First-principles data

r2SCAN+rVV10 gives intermetallic Ca4Rh in No. 64 a colour CIELAB (L*) of 79, a colour CIELAB (a*) of 3, a colour CIELAB (b*) of 7 and a colour CIELAB (C*) of 8.
r²SCAN predicts that intermetallic TaNi6Al in No. 123 has a states at the Fermi level per eV per atom of its element (Ta 5d) of 0.088, a states at the Fermi level per eV per atom of its element (Ni 3d) of 0.099 and a states at the Fermi level per eV per atom of its element (Al 3p) of 0.19.
r2SCAN shifted to the HSE06 gap predicts that lanthanum copper aluminum oxide (La3CuAl2O9) in No. 164 has a refractive index at 589 nm (across c) of 2.38 and a refractive index at 589 nm (along c) of 2.31.
r2SCAN+U gives potassium cerium actinium oxide (K2CeAcO4) in No. 10 a mean Bader charge (K) of 0.81 e, a mean Bader charge (Ce) of 2.03 e, a mean Bader charge (Ac) of 2.15 e and a mean Bader charge (O) of -1.45 e.